(2×1)-reconstructed Si(100) surface with one H per dimer atom, of which 3.4 per nm² are then replaced with Cl, recoil ejection of SiCl from the surface, recoil: 10.13 eV to whole SiCl, direction: outward normal, Si-Si bonds to surface: 3, depth of group's Si below highest atom: 1.96 Å, cell: 1.18 nm², temperature: 0 K, one trajectory; r2SCAN molecular dynamics; kinetic energy of the SiCl along the normal (at 111.6 fs) 1.04 eV; kinetic energy of the SiCl along the normal (at 140.2 fs) 0.81 eV